[r2SCAN+rVV10] CaNi₃ (space group R-3m, no. 166): net magnetic moment = 0.3 μB/atom
[r2SCAN] strontium thioaluminate (space group Cccm, no. 66): net magnetic moment = 0.0 μB/atom
[r2SCAN+rVV10] Mn₃F₈ (space group C2/m, no. 12) (remark: the magnetic order is undecided): net magnetic moment = 0.0 μB/atom
[PBE] Fe₂Sn (space group Fd-3m, no. 227): net magnetic moment = 1.4 μB/atom
[r2SCAN] Mn₃RuH (space group Cmcm, no. 63): net magnetic moment = 0.8 μB/atom
[r2SCAN] K₂SrSnI₆ (space group P2₁/m, no. 11): net magnetic moment = 0.0 μB/atom
[r2SCAN] tungsten oxydichloride (space group I4₁/amd, no. 141): net magnetic moment = 0.0 μB/atom
[r2SCAN+U] Ba₃Mn₄O₉ (space group P-6m2, no. 187) (remark: the magnetic order is undecided): net magnetic moment = 0.4 μB/atom
[r2SCAN+rVV10] Gd8Fe8Br3 (space group P3m1) (remark: the magnetic order is undecided): net magnetic moment = 0.0 μB/atom
[r2SCAN] FeV₂Se₄ (space group I4₁md, no. 109): net magnetic moment = 0.0 μB/atom
[r2SCAN] CrSeCl (space group R3m, no. 160): net magnetic moment = 0.0 μB/atom
[PBE] vacancy-ordered double perovskite Rb₂MoCl₆: net magnetic moment = 0.2 μB/atom
[r2SCAN] alpha-cesium chromium triiodide: net magnetic moment = 0.8 μB/atom
[r2SCAN] KGdO₂ (space group R-3m, no. 166): net magnetic moment = 0.0 μB/atom
[r2SCAN+rVV10] W3Si6C6N14 (space group P-62m): net magnetic moment = 0.0 μB/atom
[PBE] LiOsO₄ (space group I-4, no. 82): net magnetic moment = 0.2 μB/atom
[r2SCAN+U] Na23Tb3Mn10O36 (space group P1) (remark: 4f moments left out; the magnetic order is undecided): net magnetic moment = 0.0 μB/atom
[r2SCAN] Ni₂CrTiO₆ (space group R3, no. 146): net magnetic moment = 0.2 μB/atom
[PBE] V5ZnB4 (space group P4/m): net magnetic moment = 0.0 μB/atom
[r2SCAN0] elpasolite Rb₂NaYF₆ (space group Fm-3m, no. 225): net magnetic moment = 0.0 μB/atom
[HSE06] zirconium nitride fluoride (space group P2₁/c, no. 14): net magnetic moment = 0.0 μB/atom
[HSEsol] Li₂SrAs₂ (space group I4/mmm, no. 139): net magnetic moment = 0.0 μB/atom
[r2SCAN+rVV10] RbGeClF₂ (space group P2₁/m, no. 11): net magnetic moment = 0.0 μB/atom
[PBE] strontium fluoroberyllate (space group P4/nbm, no. 125): net magnetic moment = 0.0 μB/atom
[r2SCAN+U] AgMn2O4 (space group Imma): net magnetic moment = 1.0 μB/atom
[PBE] Ta₂Ni₂Os (space group I4/mmm, no. 139): net magnetic moment = 0.0 μB/atom
[r2SCAN] CeTcB₂ (space group Pnma, no. 62): net magnetic moment = 0.0 μB/atom
[r2SCAN] CsMg₂F₅ (space group I4₁md, no. 109): net magnetic moment = 0.0 μB/atom
[r2SCAN] Ca₃PN (space group Pm-3m, no. 221): net magnetic moment = 0.0 μB/atom
[r2SCAN] RbBeF₃ (space group Pm-3m, no. 221): net magnetic moment = 0.0 μB/atom
[r2SCAN+rVV10] Cs2K3Zn5As5 (space group Cm): net magnetic moment = 0.0 μB/atom
[r2SCAN+U] CrMo2O8 (space group C2/m): net magnetic moment = 0.0 μB/atom